Simulation summary

rutile TiO2 (space group P42/mnm), Ni on Ti's site, charge -1, spin 1/2, about C2h symmetry, nucleus: Ni with 6 O at 1.91 to 2.05 Å, part of the defect and with the most spin by hybrid DFT (HSE06) (remark: transition-metal guests' couplings missed their lab check; the orbital term is left out, and may be large) => ⁶¹Ni anisotropic hyperfine coupling (A∥ − A_iso)/2 -71.9 MHz